Fe2O(AsO4) in C2/c was studied in r2SCAN+U, where its maximal altermagnetic spin-splitting energy equals 0.42 eV and its mean altermagnetic band splitting equals 0.089 eV.
Mo2Mg5O8 in I4/mmm, No. 139 was studied in r2SCAN+U, where its maximal altermagnetic spin-splitting energy equals 0.10 eV, its mean altermagnetic band splitting equals 0.029 eV and its energy of the lowest non-altermagnetic order relative to the lowest altermagnetic order equals 45.5 meV per magnetic atom.